Calculated properties

DFT-LDA run on Ti2Ag (I4/mmm), Zn replacing Ti, sublattice concentration 1/18 finished: density of states within about 0.4 eV of the Fermi energy = 0.786 states/eV per atom
SCAN run on ZnPbS2 (P4/mmm) finished: density of states within about 0.4 eV of the Fermi energy = 0.175 states/eV per atom
r2SCAN meta-GGA run on La2Pt3AgGe4 (P-4m2), neutral vacant Ge site (site 2 of 3), 30 atoms per supercell finished: density of states within about 0.4 eV of the Fermi energy = 0.461 states/eV per atom
r2SCAN meta-GGA run on Ti3SnC (C2/m) finished: density of states within about 0.4 eV of the Fermi energy = 0.931 states/eV per atom
HSE06 hybrid DFT run on Ca3YAu4 (Im-3m) finished: density of states within about 0.4 eV of the Fermi energy = 0.553 states/eV per atom
GGA-PBEsol run on Ag4SiCO6 (Pm) finished: density of states within about 0.4 eV of the Fermi energy = 0.119 states/eV per atom, isotropic shear modulus μ (Hill approximation) = 18.13 GPa, E_VRH = 50.53 GPa, frequency of the highest optical mode at Γ in the computed cell = 1478 cm^-1, Poisson's ratio (Voigt–Reuss–Hill average) = 0.394, longitudinal sound velocity vl (polycrystalline) = 4.038 km s⁻¹
LAK run on PtAl3 (Cmcm), neutral vacant Al site (3-fold site), 32 atoms per supercell finished: density of states within about 0.4 eV of the Fermi energy = 0.297 states/eV per atom
r2SCAN+rVV10 run on CaLaCo4P4 (P4/mmm) finished: density of states within about 0.4 eV of the Fermi energy = 0.517 states/eV per atom, degree of spin polarisation around EF = 15.48 %, maximum local spin moment = 0.755 μ_B
rev-vdW-DF2 run on Ti2PdN (R-3m), neutral vacant Pd site, 28 atoms per supercell (remark: doubtful: the average over energy may be far from the value at the Fermi level itself, and can even change the other way) finished: density of states within about 0.4 eV of the Fermi energy = 0.723 states/eV per atom
HSEsol run on HfNiBi (Pmma) (remark: doubtful: the average over energy may be far from the value at the Fermi level itself, and can even change the other way) finished: density of states within about 0.4 eV of the Fermi energy = 0.451 states/eV per atom
r2SCAN meta-GGA run on Ti6BSb2 (P-62m), Mo replacing Ti (14-fold site), sublattice concentration 1/18 finished: density of states within about 0.4 eV of the Fermi energy = 0.733 states/eV per atom
GGA-PBEsol run on SrBiAs (C2/c), Eu replacing Sr, sublattice concentration 1/10 finished: density of states within about 0.4 eV of the Fermi energy = 0.525 states/eV per atom, degree of spin polarisation around EF = 34.58 %, total magnetization of the cell = 6.715 μ_B, maximum local spin moment = 6.759 μ_B